Calculated properties

DFT (PBEsol) run on monoclinic Zr3Ti4N7 (#12), +0.8% uniaxial strain along [001] finished: electronic density of states near the Fermi level (within about 0.4 eV) = 0.402 states/eV per atom, strain energy per atom = 0.929 meV/atom, σ (uniaxial, tension positive) = 3.629 GPa